DFT results

With PBEsol, we obtain for a single Mo adatom on Cu(111) with Pt in a quarter of its top layer (remark: not checked against measurements; the added element's arrangement is assumed) a hopping barrier along the easiest diffusion direction of 0.222 eV.